compound	symmetry	case	functional	remark	result
monoclinic Na₂ScCrSe₄	P2/m, no. 10	As_Se defect (next to 1 Cr, 3 Na and 2 Sc), 1 in 16	r2SCAN+rVV10	-	theoretical widest gap near the Fermi level 0.256 eV; theoretical gap between filled and empty levels 0.178 eV
tetragonal MgTiPdIn	P4mm, no. 99	Cd_In defect, 1 in 8	r2SCAN+SOC	-	density of states within about 0.4 eV of the Fermi level 0.724 states/eV per atom
CdNiF₄	-	(010)-oriented film, about 10 Å thick ({110} on the underlying tetragonal axes), with Cl for the outermost F	PBEsol	-	electron affinity 5.62 eV
orthorhombic WO₃	P2₁2₁2₁, no. 19	Nb_W defect, 1 in 8	PET-OMAD-S (machine-learned potential)	-	substitution energy -0.28 eV
monoclinic CdSn₂O₂Br₂	C2/m, no. 12	2D sheet, 1 layer	HSE12s	-	theoretical smallest direct gap 3.342 eV
tetragonal PrNi₂Ge₂	I4/mmm, no. 139	La_Pr defect, 1 in 5	PBEsol	doubtful	substitution energy -0.12 eV
tetragonal Mg₅Sc₄	I4/mmm, no. 139	In_Mg defect (next to 8 Mg and 4 Sc), 10% In	LDA	-	density of states within about 0.4 eV of the Fermi level 0.939 states/eV per atom
trigonal In₂BAs₃	P3m1, no. 156	V_As (q = 0) defect (site 5 of 6), 48-atom cell	HSE06	-	theoretical gap between filled and empty levels 0.000 eV
monoclinic VZn₂CdGa₃	C2/m, no. 12	-	LDA	-	formation energy -0.07 eV/atom
tetragonal Hf₂Zn (1 0 0)	I4/mmm, no. 139	11.2 Å film	r2SCAN+SOC	-	work function 3.67 eV
trigonal HfSnSe₄	P-3m1, no. 164	In_Hf defect, 1 in 4	rev-vdW-DF2	-	lattice constant a 3.839 Å; lattice constant c 12.00 Å; mean distance from the doped site to its 6 nearest neighbours 2.770 Å; change in volume per atom -0.690 %
trigonal Sr₃Fe₂GaO₉	P-3m1, no. 164	V_Fe (q = 0) defect, 45-atom cell	PBEsol	-	density of states within about 0.4 eV of the Fermi level 0.383 states/eV per atom; spin polarisation near the Fermi level -20.86 %; net spin moment of the cell 16.99 μB; largest spin moment on one atom 2.180 μB
rhombohedral HfTeHI	R3m, no. 160	-	r2SCAN+D3(BJ)	-	theoretical band gap 1.68 eV
hexagonal ScSb (11-20)	P6₃/mmc, no. 194	6.1 Å film	SevenNet-l3i5 (machine-learned potential)	-	surface energy 1.04 J/m2
orthorhombic YIrGe (0 1 0)	Pnma, no. 62	4.3 Å film	HISS	-	work function 3.16 eV
tetragonal SnTe₃ (1 1 0)	P4/mmm, no. 123	12.6 Å film	PBEsol	doubtful	work function 4.43 eV
LaCoNiP₂	-	(100)-oriented film, about 8 Å thick, with Y for the outermost La	PBEsol	-	density of states within about 0.2 eV of the Fermi level 0.634 states/eV per atom
Ta2WMoS8	Imm2	Br substituting for S (site 4 of 4), 1 in 16	HSE06+D3(BJ)	-	substitution energy 0.93 eV
CeAu4Zn2	I4/mmm	(100) surface, 3.5 Å film	mBEEF	-	work function 4.95 eV
rhombohedral Li₄ZnN₂ (11-20)	R-3m, no. 166	3.6 Å film	mBEEF	-	electron affinity 2.16 eV
hexagonal AuIn (10-10)	P6₃/mmc, no. 194	11.2 Å film	r2SCAN+SOC	doubtful: it includes the strain energy of another functional's geometry	surface energy 0.68 J/m2
tetragonal HfZrTi₂Pd₄Cu₄Al₄	I-42m, no. 121	-	r²SCAN	-	density 8.003 g/cm³; mean distance to the nearest neighbour 2.653 Å; lattice constant a 6.199 Å; lattice constant c 12.46 Å; mean distance from Hf to its 14 nearest neighbours 2.886 Å; mean distance from Zr to its 14 nearest neighbours 2.904 Å
monoclinic Ag₆ZnGa₅ (0 1 0)	C2/m, no. 12	8.7 Å film	GAM	-	work function 4.08 eV
L12 NbIr₃	-	Li_Nb defect, 1 in 8	LDA	-	density of states within about 0.4 eV of the Fermi level 0.589 states/eV per atom